Computed values

| Formula | Symmetry | System | Theory | Isotropic ¹¹B hyperfine coupling constant [MHz] | Dipolar hyperfine coupling T of ¹¹B (A∥ = a_iso + 2T) [MHz] | e²qQ/h for ¹¹B [MHz] | net spin within the atom's Voronoi cell [electrons] |
|---|---|---|---|---|---|---|---|
| cubic boron nitride (BN) | F-43m, No. 216 | oxygen-vacancy pair (ON–VB), charge -1, spin 1/2, about Cs symmetry, nucleus: B with 4 N at 1.52 to 1.59 Å, 1.52 Å from the atom with the most spin, mean of 2 alike | DD-PBE0 on HSE06 geometries | -17.2 | 2.90 | -0.47 | -0.004 |